DFT results

Ti4MnMoNi2 (P4/mmm) | PBEsol+DMFT | highest long-lived on-site d-electron moment in the paramagnetic (PM) phase 0.313 Bohr magnetons | largest instantaneous d-shell magnetic moment 1.935 Bohr magnetons | QP mass enhancement 1.258
BaSr3Pd (I4mm) | DFT (PBEsol) | mean density of states in a window of roughly ±0.2 eV centred on EF 0.698 states/eV per atom | Hill shear modulus 10.38 GPa | Young's modulus (Voigt–Reuss–Hill average) 25.51 GPa | elastic tensor component C11 36.63 GPa | elastic tensor component C12 10.21 GPa | elastic tensor component C13 7.69 GPa
KHfS2 (#166) | PET-OMAD-S (machine-learned potential) | incompressibility 64 GPa
Hf2CoCu3Al2 (#156), +1.6% [11-20] uniaxial strain | DFT (r2SCAN) | V/N 14.9 Å³ per atom
Y2V2O7 (#227), at 4.5 gigapascals | MACE-MPA-0 (machine-learned potential) | V/N 11.6 Å³ per atom
CaNi2Sb2 (I4/mmm), on the lattice of SrNi2Sb2 | PBEsol+DMFT | highest long-lived on-site d-electron moment in the paramagnetic (PM) phase 0.047 Bohr magnetons | largest instantaneous d-shell magnetic moment 0.924 Bohr magnetons | QP mass enhancement 1.246
MnPdP (Pmmn), spins up-up-down-down | DFT-LDA (remark: doubtful: it includes the strain energy of another functional's geometry) | ΔE vs. the calculation with initially parallel spins 108.1 meV per Mn atom
PbBeZn2Te4 (P3m1) | DFT (PBEsol) | optical reflectance for 589 nm light 34.62 % | refractive index at 589 nm 3.817 | extinction coefficient κ (λ = 589 nm) 0.389 | refractive index at 193 nm 1.191 | extinction coefficient κ (λ = 193 nm) 2.246